First-principles data

## Mg2NiAg3 [R-3m]
PET-OMat-S (machine-learned potential) results
remark: without LO-TO splitting
highest-frequency Γ mode without LO–TO splitting: 270 cm⁻¹

## Na2InBi [Cmcm]
HISS results
remark: doubtful
density of states N(E) averaged over approximately E_F ± 0.2 eV: 0.410 states/eV per atom

## In2GaAl2Sb5 [Imm2]
DFT-LDA results
computed lowest direct bandgap: 0.390 eV

## BaSrPdAg [Amm2], +2% biaxial strain in the (001) plane
r²SCAN results
computed VBM–CBM gap: 0.00 eV

## AuIn3 [Pmm2]
GGA-PBEsol results
theoretical density: 9.997 g/cc
mean nearest-neighbour distance: 3.126 Å
length of lattice vector a: 4.323 Å
b: 4.516 Å
length of lattice vector c: 4.606 Å
average of the 12 shortest interatomic distances from the In site: 3.170 Å

## zinc(II) sulfide [P3m1], -1.5% biaxial strain in the (10-10) plane
DD-r²SCANH results
computed VBM–CBM gap: 3.95 eV
measured: ZnS (sphalerite, F-43m): band gap = 3.8 eV (p-type)

## In3Al2P3As2 [Imm2], +1% biaxial strain in the (001) plane
WC results
volume per atom: 25.0 Å^3/atom

## PtGeTe [Pmn21]
r²SCAN results
volume per atom: 21.6 Å^3/atom

## Ir2Pt [Immm]
r²SCAN results
polycrystalline shear wave velocity: 2.777 km/s
Debye temperature derived from elastic moduli: 377.0 K

## BeCd3S4 [I-42m]
GW (G0W0 from HSE06) results
computed lowest direct bandgap: 3.089 eV

## IrGaO4 [I4_1md]
HSE results
lowest optical-branch frequency at the BZ center (negative for an imaginary mode): 146.6 cm⁻¹

## aluminum(II) oxide [Immm]
GGA-PBEsol results
computed VBM–CBM gap: 1.80 eV

## Sn2PbSiO8 [Cmm2]
GGA-PBEsol results
K_0: 195 GPa

## GaAl2P3 [P3m1], -3.6% biaxial strain in the (0001) plane
r²SCAN results
strain energy per atom: 36.50 meV atom⁻¹
average in-plane normal stress (+ tensile, − compressive): -8.282 GPa

## MgBe3P2N6 [P1]
sX-LDA results
computed VBM–CBM gap: 5.91 eV

## Zr2Nb2CB3 [Cmmm]
GGA-PBEsol results
computed VBM–CBM gap: 0.00 eV